Simulation summary

Compound	Symmetry	System	Functional	Remark	Result
Hf2Si	I4/mcm	Nb substituting for Hf, 25% Nb	SOGGA11	-	N(E) within ~0.4 eV of EF 0.470 states/eV per atom
gamma′-trinickel aluminide	-	gold-on-aluminum substitution, on 1 of 8 sublattice sites	MN15-L	-	N(E) within ~0.4 eV of EF 0.794 states/eV per atom; spin polarization P close to the Fermi level -63.35 %; maximum site-projected spin moment 0.427 Bohr magnetons
Rh2NiIn3	P-3m1	-	DFT-PBEsol	-	N(E) within ~0.4 eV of EF 0.551 states/eV per atom
tetragonal Mg2Pd5P2	P4/mmm, #123	gold-on-palladium substitution (14-fold site), on 1 of 20 sublattice sites	DFT-HSE06	-	N(E) within ~0.4 eV of EF 0.176 states/eV per atom
rock-salt columbium carbide	Fm-3m, #225	nitrogen-on-carbon substitution, N doping level: 12.5%	DFT-PBEsol	-	N(E) within ~0.4 eV of EF 0.324 states/eV per atom
cubic Ba4Sb3	I-43d, #220	cesium-on-barium substitution, on 1 of 16 sublattice sites	MS-B86bl	-	N(E) within ~0.4 eV of EF 1.009 states/eV per atom
cubic Hf3Si	Pm-3n, #223	tantalum-on-hafnium substitution, on 1 of 24 sublattice sites	DFT-PBEsol	-	N(E) within ~0.4 eV of EF 1.068 states/eV per atom
rhombohedral Ti5V8	R-3m, #166	neutral titanium vacancy defect (12-fold site), 52 atoms/cell	DFT (LDA)	-	N(E) within ~0.4 eV of EF 1.662 states/eV per atom
orthorhombic Ru3CoNi2Al6	Amm2, #38	-	WC	doubtful	N(E) within ~0.4 eV of EF 0.470 states/eV per atom
orthorhombic AuCu4	Immm, #71	-	DFT-r2SCAN	-	N(E) within ~0.4 eV of EF 0.283 states/eV per atom
trigonal V3W4C2N5	P3m1, #156	silicon-on-carbon substitution (site 1 of 2), Si doping level: 25%	DFT-HSE06	-	N(E) within ~0.4 eV of EF 0.280 states/eV per atom
tetragonal TiNi2Al5	I4/mmm, #139	-	DFT-r2SCAN	-	N(E) within ~0.4 eV of EF 0.318 states/eV per atom
tetragonal ZrTiNi2Ge4	P4mm, #99	arsenic-on-germanium substitution (site 1 of 3), on 1 of 16 sublattice sites	DFT (LDA)	-	N(E) within ~0.4 eV of EF 0.685 states/eV per atom
Ba2GeBi5	I4mm	neutral Bi vacancy (12-fold site), 32-atom cell	DFT-HSE06	-	N(E) within ~0.4 eV of EF 0.414 states/eV per atom
orthorhombic Hf5In3	Cmmm, #65	neutral indium vacancy defect (next to 8 Hf and 4 In), 32 atoms/cell	DFT-r2SCAN	-	N(E) within ~0.4 eV of EF 0.767 states/eV per atom
beta-ZrSi	Cmcm	Cd substituting for Zr, 12.5% Cd	vdW-DF2	-	N(E) within ~0.4 eV of EF 0.464 states/eV per atom